Crystal; Case; Method; Remark; Minimum nonbonded C(ads)···Ti(surf) distance [Å]
benzene adsorbed on hydroxylated anatase TiO2(001), with 4.7 terminal OH per nm²; coverage 0.78 per nm², intact; r2SCAN+rVV10; the real surface's reconstruction is left out; 3.45